harmonic transition-state theory on rev-vdW-DF2 predicts that the reaction Mo(PhMe)2* → Mo(cyclo[C(CH2)CHCHCHCHCH])(PhMe)* + H* on Mo(110) (remark: this method missed its lab check on barriers; an adsorbate's ring lies on the surface, and has nearly left its metal) has a log10 of the backward rate constant in s⁻¹ (300 °C, per site at unit coverages) of -21.1.